Computed values

initial intermediate in aqueous-phase Ga–As bond breaking by HBr in the GaCl2(H2O)–AsH2 cluster model of GaAs, 3 further explicit waters, etchant at 1 mol/L, its parts already together, a path on which the metal first binds the new group; at this point: with the bond whole and a new group other than water on the metal
functional: ωB97M-V/SMD//B3LYP-D4
Ga-As Wiberg bond order (bond to the leaving group): 0.94
intrinsic atomic orbital charge on the central Ga: 0.55 e
intrinsic atomic orbital charge on the leaving As: -0.09 e
Ga-Br Wiberg bond order (new bond): 0.82